Q: What does DFT (r2SCAN) give for Cu$_2$PtO$_5$(001) [No. 15] (outermost layer a half-occupied layer of O, subsurface a half-occupied layer of Pt, a half-occupied layer of O and O)?
A: The work function φ is 6.6 eV.